Calculated properties

r²SCAN gives BaAg2SiO4 [#121] an energy above hull of 65 meV/atom, a cohesive energy of 4.99 eV/atom and a density of 6.29 g/cm³.
r²SCAN gives WMnFeAl [#216] a nearest neighbours (Mn–Al) of 2.52 Å, a nearest neighbours (W–Fe) of 2.52 Å and a nearest neighbours (W–Mn) of 2.52 Å.